Calculated properties

transition-state theory with Eckart tunneling on CCSD(T)//ωB97X-D3(BJ) gives gas-phase silyl group transfer between GeH4 and Si2Cl6 producing GeH3SiCl3 and SiHCl3 (remark: not checked against measurements; its basis overbinds saddles with such heavy atoms, so the barrier is probably too low) a log10 of the rate constant in cm³ molecule⁻¹ s⁻¹ (100 °C, high-pressure limit) of -53.7, a log10 of the rate constant in cm³ molecule⁻¹ s⁻¹ (200 °C, high-pressure limit) of -45.1, a log10 of the rate constant in cm³ molecule⁻¹ s⁻¹ (300 °C, high-pressure limit) of -39.5 and a log10 of the rate constant in cm³ molecule⁻¹ s⁻¹ (400 °C, high-pressure limit) of -35.5.